Simulation summary

AM05 gives a Hf_Zn center in wurtzite zinc(II) sulfide [No. 186] (substitution level 1/18) (remark: doubtful: the moment doesn't fit the electron count, so bands are partly filled on this k-mesh) a total spin magnetic moment of the cell of 1.748 Bohr magnetons and a largest local magnetic moment (spin contribution) of 0.879 Bohr magnetons. r²SCAN predicts that Si substituting for Se in rock-salt MgSe [Fm-3m] (1 in 27) (remark: doubtful) has a largest local magnetic moment (spin contribution) of 0.804 Bohr magnetons. r2SCAN+SOC gives a neutral Vac_C center in hexagonal TiTa2AlC2 [No. 194] (48 atoms per supercell) a near-Fermi-level density of states (DOS, window half-width ≈ 0.4 eV) of 0.270 states/eV per atom. GGA-PBEsol gives cubic CmCd3O4 [No. 221] (remark: doubtful) a near-Fermi-level density of states (DOS, window half-width ≈ 0.4 eV) of 0.404 states/eV per atom and a spin polarisation near the Fermi level of -72.28 %.